| compound | symmetry | case | theory | result | experimental value |
|---|---|---|---|---|---|
| Y2MnFeO6 | P21/c | - | Boltzmann equation in r2SCAN+U | coherence fraction κ$_{C}$/κ$_{L}$ at 300 K (r2SCAN+U, BTE) 15.00 %; mean fractional linewidth ⟨Γ/ω⟩ at T = 300 K from the r2SCAN+U phonon Boltzmann equation 2.90 % | - |
| Rb2PtO2 | Immm | temperature: 300 | Boltzmann equation in r2SCAN | Tr(κ$_{L}$)/3 (r2SCAN, T = 300 K) 5.97 W/m·K; lattice contribution to the thermal conductivity along the least conducting axis at 300 K, calculated by solving the BTE with the r²SCAN functional 1.43 W/m·K; ratio of largest to smallest principal lattice thermal conductivity at 300 K from the phonon Boltzmann equation at the r²SCAN level 9.98; average phonon linewidth-to-frequency ratio at 300 K from the Boltzmann transport equation with r2SCAN 2.50 %; off-diagonal share of the lattice thermal conductivity at 300 K from r2SCAN Boltzmann transport 3.50 % | - |
| AlNiTeO$_{6}$ | P4$_{2}$nm | - | r2SCAN+U | enthalpy of formation -1.74 eV per atom | - |
| SmPdIn | P-62m | - | r²SCAN | phonon-limited resistivity at 300 K along the most conductive direction (r2SCAN, with any spin-orbit correction) 42.30 μΩ·cm | - |
| scandium oxysulfide | P$\bar{3}$m1 | - | r²SCAN | enthalpy of formation -3.34 eV per atom | Sc2O2S (hexagonal, P63/mmc): formation enthalpy -1828 kJ/mol (298 K) |
| LiNi4O5 | I4/m | - | r2SCAN+U | shear elastic modulus 102 GPa; Young modulus 259 GPa | - |
| InMgSc | P$\bar{6}$2m | - | r2SCAN+rVV10 | photon-energy span of the hyperbolic band 0.00 eV; C* 4; CIE L* 81; a* value 2; b* value 4; minimum plasma energy over polarizations 1.52 eV | - |
| Sc7Ge2Te2 | Imm2 | - | GGA-PBEsol | V/N 21.6 Å3/atom | - |
| Sc$_{2}$LiO$_{3}$ | Cmmm | - | isotropic Eliashberg theory in r2SCAN | isotropic Eliashberg T$_{c}$ 1.9 K | - |
| SnGa$_{2}$MgN$_{4}$ | I$\bar{4}$2m | - | a model fitted to full electron-phonon transport (PBEsol, on bands fitted to HSE06's) | highest direction-averaged electron power factor (PF), modelled by a fit to full matrix elements 17 μW/(cm K²) | - |
| GaLa$_{4}$Te$_{3}$ | P2/c | (121) slab | r²SCAN | specific surface energy 0.54 J m-2 | - |
| K2NiF4-type dicalcium silicate | I4/mmm | - | r²SCAN | density 3.87 g cm⁻³; decomposition energy ΔE$_{d}$ (compound minus competing phases) 157 meV per atom; atomisation energy per atom 6.04 eV per atom | Ca2SiO4 (phase not stated): density 2.97 g/cm³ (293 K, approximate) |